Computed values

CrB-type vanadium monoboride (Cmcm), (001) plane strained biaxially by +0.75% by DFT (PBEsol) -> density of states within about 0.2 eV of the Fermi level 0.315 states/eV per atom, mean Fermi velocity 3.832 10⁵ m/s
rhombohedral Ga₂AsSb (R3m), uniaxially strained by +4.5% along [0001], zero transverse strain by r2SCAN+rVV10 -> density of states within about 0.2 eV of the Fermi level 0.023 states/eV per atom
AuGaTe2 (C2/m) by DFT (PBE) -> density of states within about 0.2 eV of the Fermi level 0.520 states/eV per atom, mean Fermi velocity 7.973 10⁵ m/s
delta-Al3Ni2 (P-3m1) by DFT (PBE) -> density of states within about 0.2 eV of the Fermi level 0.266 states/eV per atom
tetragonal Sr₂RuSnO₆ (I4/m), +1.5% [110] uniaxial strain by DFT (PBE) -> density of states within about 0.2 eV of the Fermi level 0.466 states/eV per atom, spin polarisation near the Fermi level -99.76 %, largest spin moment on one atom 1.349 μB
Li3Ag (Fm-3m) by DFT-LDA -> density of states within about 0.2 eV of the Fermi level 0.378 states/eV per atom, mean Fermi velocity 7.224 10⁵ m/s, shear modulus (Hill average) 8.62 GPa, Young's modulus (Hill average) 23.77 GPa, elastic constant C11 34.12 GPa, elastic constant C12 31.84 GPa
orthorhombic HfPtSi₄ (Amm2) by DFT (PBE) -> density of states within about 0.2 eV of the Fermi level 0.473 states/eV per atom
orthorhombic Au₃Ga₃Bi₂ (Pmm2), lattice fixed to that of Au₃Ga₃Sb₂ by revTPSS -> density of states within about 0.2 eV of the Fermi level 0.401 states/eV per atom
tetragonal AgCuSn (I4/mmm) by revTPSS -> density of states within about 0.2 eV of the Fermi level 0.320 states/eV per atom
hexagonal PtPdGe (P6̄2m) by MS2 -> density of states within about 0.2 eV of the Fermi level 0.222 states/eV per atom
Y2Mg3Cd5 (Amm2) by DFT (PBEsol) -> density of states within about 0.2 eV of the Fermi level 0.539 states/eV per atom
trigonal CuAu₂In₃ (P3m1) by DFT-LDA -> density of states within about 0.2 eV of the Fermi level 0.370 states/eV per atom
tetragonal TaNbS₂F₄ (P4/mmm), -1% [100] uniaxial strain by DFT (PBEsol) -> density of states within about 0.2 eV of the Fermi level 0.425 states/eV per atom, energy relative to the unstrained cell 1.839 meV/atom, uniaxial stress, positive in tension -2.816 GPa
rock-salt tantalum carbide by optB86b-vdW -> density of states within about 0.2 eV of the Fermi level 0.320 states/eV per atom, mean Fermi velocity 9.431 10⁵ m/s, shear modulus (Hill average) 222.9 GPa, Young's modulus (Hill average) 547.4 GPa, elastic constant C11 748.5 GPa, elastic constant C12 128.2 GPa; vs measured: shear modulus = 221 GPa, Young's modulus = 540 GPa, C11 = 550 GPa (B1, single crystal, neutron data), C12 = 150 GPa (B1, single crystal, neutron data)
NbOS, 2D slab, ε_biax = -1.2% in plane by DFT (PBE) -> density of states within about 0.2 eV of the Fermi level 1.194 states/eV per atom, energy relative to the unstrained cell 5.372 meV/atom, mean in-plane stress, positive in tension -2.515 N/m
cubic HfAs (Fm3̄m) by DFT (PBE) -> density of states within about 0.2 eV of the Fermi level 0.469 states/eV per atom, mean Fermi velocity 8.138 10⁵ m/s, shear modulus (Hill average) 59.58 GPa, Young's modulus (Hill average) 154.5 GPa, elastic constant C11 314.0 GPa, elastic constant C12 33.17 GPa
cubic KInSn (F4̄3m) by DFT (PBE) (remark: doubtful) -> density of states within about 0.2 eV of the Fermi level 0.094 states/eV per atom
tetragonal CoNi₃Al₄ (P4/mmm), at p = 3 GPa by DFT (PBEsol) -> density of states within about 0.2 eV of the Fermi level 0.465 states/eV per atom
MnCo3PbGa3 (R3) by DFT (PBE) (remark: doubtful) -> density of states within about 0.2 eV of the Fermi level 0.344 states/eV per atom, spin polarisation near the Fermi level -21.27 %
cubic WS₃ (tungsten trisulfide) (Pm3̄m) by AM05 -> density of states within about 0.2 eV of the Fermi level 0.612 states/eV per atom, mean Fermi velocity 5.600 10⁵ m/s
MnSe (P63/mmc), at 4 GPa by r2SCAN meta-GGA (remark: not the ground state; doubtful: it relaxed to a cell whose proportions differ from the given one's by over 8%) -> density of states within about 0.2 eV of the Fermi level 0.148 states/eV per atom, spin polarisation near the Fermi level 3.20 %, largest spin moment on one atom 4.464 μB
Pt2CuHg (Fm-3m) by WC -> density of states within about 0.2 eV of the Fermi level 0.255 states/eV per atom, mean Fermi velocity 7.739 10⁵ m/s
trigonal TiSTe (P3m1) by rVV10 (remark: doubtful) -> density of states within about 0.2 eV of the Fermi level 0.397 states/eV per atom
CoAl2 (P-3m1) by DFT (PBEsol) -> density of states within about 0.2 eV of the Fermi level 0.611 states/eV per atom, spin polarisation near the Fermi level -3.29 %, largest spin moment on one atom 0.450 μB, Drude plasma energy (mean over directions) 5.723 eV, Drude plasma energy (in the basal plane) 5.358 eV, Drude plasma energy (along c) 6.391 eV